DFT results

[r2SCAN+rVV10] anatase TiO2 co-doped with 1 Nd and 1 Ta on Ti sites per 16 formula units, lowest arrangement found, stress-free, space group P1, the ideal anatase cell's axes a ≤ b (remark: not checked against measurements; functionals disagree on whether it's polar; includes local shifts around the defects): average a-axis polar displacement of titanium atoms = 0.018 Å, average b-axis polar displacement of titanium atoms = 0.008 Å, site-averaged Ti polar displacement δc = 0.030 Å
[PBEsol] anatase cell of 16 TiO2 units with yttrium replacing 1 of the titanium atoms and 1 Li in the interstices, lowest arrangement found, stress-free, space group P1, the ideal anatase cell's axes a ≤ b (remark: not checked against measurements; includes local shifts around the defects): average a-axis polar displacement of titanium atoms = 0.012 Å, average b-axis polar displacement of titanium atoms = 0.010 Å, site-averaged Ti polar displacement δc = 0.000 Å
[r2SCAN+rVV10] Ruddlesden-Popper-type Ba4Ti3O10, stress-free, space group Fmm2, the ideal Ruddlesden-Popper cell's axes a ≤ b (remark: not checked against measurements): average a-axis polar displacement of titanium atoms = 0.101 Å, average b-axis polar displacement of titanium atoms = 0.101 Å, site-averaged Ti polar displacement δc = 0.000 Å
[LDA] potassium- and Nb-codoped perovskite BaTiO3 (1 K for Ba, 1 Nb for Ti, 8 f.u.), one quasi-random cell, stress-free, space group Cm, pseudocubic axes a ≤ b ≤ c (remark: not checked against measurements; includes local shifts around the defects): average a-axis polar displacement of titanium atoms = 0.077 Å, average b-axis polar displacement of titanium atoms = 0.082 Å, site-averaged Ti polar displacement δc = 0.082 Å